Simulation summary

r2SCAN gives the (010) face of Al1 As3 Ga1 In1 [Imm2] (slab thickness = 6.2 Å) a mean distance to the closest neighbouring atom of 2.490 Å, a film thickness t from the outermost nuclear positions of 4.710 Å and a smallest interatomic separation of 2.442 Å.

MACE-MPA-0 (machine-learned potential) gives the (010) surface of Ni3Te2 [P21/m] (11.5 Å film) a surface energy of 0.73 J/m2.

PBEsol+D3(BJ) gives the (11-20) face of Al1 B1 N2 [R3m] (slab thickness = 7.1 Å) (remark: doubtful: it includes the strain energy of another functional's geometry) a surface energy of 1.88 J/m2.

SevenNet-0 (machine-learned potential) predicts that the (111) surface of Ag [Fm-3m] (18.7 Å film) has a surface energy of 0.73 J/m2. In the lab, Ag (Fm-3m) shows a mean surface energy of 1.14 J/m² (crystal-vapour).